Computed values

Task: estimate the HSE12s result for a Fe-for-Si substitution (6-fold site) in hexagonal Pt₂Si₃ [P6₃/mmc, No. 194] (doped with 4.17% iron).
Answer: density of states within about 0.4 eV of the Fermi level 0.223 states/eV per atom, spin polarisation near the Fermi level 4.13 %, net spin moment of the cell 3.681 μB and largest spin moment on one atom 3.721 μB

Task: estimate the r²SCAN result for a neutral vacant Zr site in tetragonal Al₈NiZr₂ [P4/mmm, No. 123] (33 atoms/cell).
Answer: density of states within about 0.4 eV of the Fermi level 0.321 states/eV per atom

Task: estimate the r²SCAN+rVV10 result for Al substituting for Pt in Ti3Rh2Pt2 [C2/m] (1 in 8).
Answer: density of states within about 0.4 eV of the Fermi level 0.777 states/eV per atom

Task: estimate the r²SCAN result for a Ge-for-Pd substitution in CuAu-I-type PdMn (on 1 of 16 sublattice sites).
Answer: density of states within about 0.4 eV of the Fermi level 0.372 states/eV per atom, net spin moment of the cell 0.000 μB and largest spin moment on one atom 4.218 μB

Task: estimate the HSE06 result for a neutral Hf vacancy (11-fold site) in Hf2Ge [P-62m] (27-atom cell).
Answer: density of states within about 0.4 eV of the Fermi level 0.496 states/eV per atom

Task: estimate the r²SCAN+rVV10 result for tetragonal Ni₉Si₂Sb [P4/mmm, No. 123] (remark: doubtful: the average over energy may be far from the value at the Fermi level itself, and can even change the other way).
Answer: density of states within about 0.4 eV of the Fermi level 0.579 states/eV per atom

In experiments on Pt3Mn (Pm-3m), the ordered moment is 3.6 μB (Cu3Au type, for Mn, 77 K, neutron diffraction and magnetization).
Q: What does LDA give for L12 Pt₃Mn [Pm-3m, No. 221]?
A: The density of states within about 0.4 eV of the Fermi level is 0.908 states/eV per atom, the spin polarisation near the Fermi level is 42.15 % and the largest spin moment on one atom is 3.498 μB.

Task: estimate the SG4 result for the neutral Ti self-interstitial in orthorhombic Co₅Ti₆ [Cmmm, No. 65] (33 atoms/cell).
Answer: density of states within about 0.4 eV of the Fermi level 1.124 states/eV per atom

Q: What does LDA give for In substituting for Au (site 4 of 5) in MgAu14Al [P4/mmm] (1 in 28) (remark: doubtful: the k-mesh, or the interpolation on it, may be too coarse)?
A: The density of states within about 0.4 eV of the Fermi level is 0.304 states/eV per atom.

Task: estimate the r²SCAN result for a neutral vacant Pd site in cubic InPdZr₆ [Pm-3, No. 200] (32 atoms/cell).
Answer: density of states within about 0.4 eV of the Fermi level 1.034 states/eV per atom

Q: What does HISS give for a Si-for-Pt substitution in L10 MnPt (on 1 of 16 sublattice sites) (remark: doubtful: the run may have ended in a false, metastable or unconverged electronic or spin state)?
A: The density of states within about 0.4 eV of the Fermi level is 0.252 states/eV per atom and the largest spin moment on one atom is 4.348 μB.

Q: What does HSE06 give for cubic InMnV₆ [Pm-3, No. 200]?
A: The density of states within about 0.4 eV of the Fermi level is 0.712 states/eV per atom.